rutile TiO2 in P42/mnm, substitutional Cu impurity at the Ti site (Cu_{Ti}), charge -1, spin 1, about D2h symmetry, nucleus: Ti with 6 O at 1.92 to 2.00 Å, 3.54 Å from the atom with the most spin, mean of 4 alike
functional: r2SCAN on HSE06 geometries
remark: hardly checked against measurements for such a metal; in a test radical the isotropic part was over 25% off the all-electron value
⁴⁷Ti isotropic hyperfine coupling constant: -0.37 MHz
anisotropic HFCC b(⁴⁷Ti) in A∥ = A_iso + 2b: -0.27 MHz